Computed values

- gas-phase oxidative addition Ru(cymene) + HBr → RuH(cymene)Br, cymene: p-cymene: PW6B95-D3(BJ)//ωB97X-D3(BJ) (ωB97X-V for some structures) (remark: the same calculation in ωB97M-V missed its lab check on transition metals' reaction enthalpies) enthalpy of reaction at 298 K -260.8 kJ/mol
- the gas-phase protolysis Ta(OH)Br4 + H2O → Ta(OH)2Br3 + HBr: ωB97M-V//ωB97X-D3(BJ) (remark: this method missed its lab check on transition metals' reaction enthalpies) enthalpy of reaction at 298 K -16.2 kJ/mol, Gibbs free energy change for the reaction at 100 °C and 1 bar -13.4 kJ/mol, Gibbs free energy change for the reaction at 200 °C and 1 bar -13.2 kJ/mol, Gibbs free energy change for the reaction at 300 °C and 1 bar -13.2 kJ/mol, Gibbs free energy change for the reaction at 400 °C and 1 bar -13.3 kJ/mol
- the gas-phase abstraction B(CH3)3 + Cl → B(CH2)(CH3)2 + HCl: CCSD(T)//ωB97X-D3(BJ) enthalpy of reaction at 298 K -27.2 kJ/mol
- bimolecular gas-phase exchange SiH3OCH3 + BH3 → SiH4 + BH2OCH3: ωB97M-V//ωB97X-D3(BJ) (remark: not checked against measurements) enthalpy of reaction at 298 K -71.8 kJ/mol, Gibbs free energy change for the reaction at 100 °C and 1 bar -67.6 kJ/mol, Gibbs free energy change for the reaction at 200 °C and 1 bar -66.5 kJ/mol, Gibbs free energy change for the reaction at 300 °C and 1 bar -65.3 kJ/mol, Gibbs free energy change for the reaction at 400 °C and 1 bar -64.2 kJ/mol